Simulation summary

α-cristobalite SiO2(101) surface with 4.9 single silanol groups per nm², C atom (in C12H29HfN3; bonded to 3 H and C; one of 6 alike) of the adsorbed product of the step O-Hf(NEt2)3* + H → O-Hf(NEt2)2(NEtCHMe)* + H2 (earlier: Hf(NEt2)4 binds at O-H and loses NEt2 as HNEt2), adsorption density 0.61 nm⁻² by HSE06 ΔSCF on r2SCAN+rVV10 geometries (remark: not checked against measurements; the product may have lower forms) → core-level C 1s binding-energy shift (relative to C bonded to 3 H and C in gaseous Hf(NEt2)4) -0.06 eV
amorphous InGaZnO4 with a low mass density of 4.75 g cm⁻³, O atom (bonded to 1 In and 2 Ga; 2.53 Å from the defect) at an O vacancy (charge +2; the missing O was bonded to 2 Ga and 1 Zn; nearest metals Ga at 2.5 Å, Ga at 2.9 Å, Zn at 3.0 Å, Ga at 3.6 Å and In at 3.8 Å) by LAK on r2SCAN geometries (remark: such values missed their lab check; a learned potential made the glass) → oxygen-17 quadrupolar coupling C_Q 5.09 MHz